DFT results

Formula	Space group	System	Theory	Result	measured
Ti8CN2	C2/m	dilute Zr solute	r²SCAN	enthalpy of solution of Zr -0.07 eV; solution energy of Zr referenced to its chemical potential at saturation -0.05 eV; change in crystal volume on incorporating a single zirconium impurity 5.1 Å³	-
Lu3TlC2	P6_3/mmc, No. 194	-	r²SCAN	bulk modulus B 76 GPa	-
In24Al8AsP31	R3m, No. 160	-	r²SCANh	calculated bandgap 2.18 eV	-
Hf3SnN	Cmcm	neutral N vacancy, N-rich	r²SCAN	formation energy 4.21 eV	-
Lu2O3	Pnma, No. 62	-	r²SCAN	bulk modulus B 162 GPa	Lu2O3 (Mn2O3 type, Ia-3): bulk modulus = 139.74 GPa (polycrystal, 293 K, adiabatic, 96% dense, resonance)
Cs2BaP2O6	R-3m, No. 166	-	HSE	calculated smallest direct band-gap energy Eg,dir 6.44 eV; calculated band gap with SOC 6.04 eV	-
CuHg2Te3	Imm2, No. 44	(010) slab	r²SCAN	workfunction 5.38 eV	-
HgSb2	P-3m1	-	r²SCAN+rVV10	density 8.61 g cm⁻³; energy relative to competing phases 41 meV per atom; cohesive energy per atom 2.07 eV/atom; N(EF) 0.32 per eV per atom	-